Simulation summary

## HfSnSSe3 (P3m1)
PET-OMAD-S+D3(BJ) (machine-learned potential) results
elastic stiffness coefficient c44: 15.26 GPa
ν (Hill average): 0.249

## intermetallic FeMnPdNi (Pmmm), uniaxially strained by +2% along [010]
PBE results
maximum first-shell Mn–neighbour separation r_max: 2.703 Å
average lateral strain: -0.693 %

## InGaAl2N4 (I-4), +2.4% uniaxial strain along [100], other dimensions held
LDA results
frequency of the lowest Γ-point optical mode (negative values denote imaginary frequencies): 179.0 1/cm
average ε∞: 5.606
isotropically averaged refractive index n(λ → ∞): 2.368

## Hf2N2S (P-3m1)
PET-OMat-S+D3(BJ) (machine-learned potential) results
formation energy from the elements: -1.94 eV/atom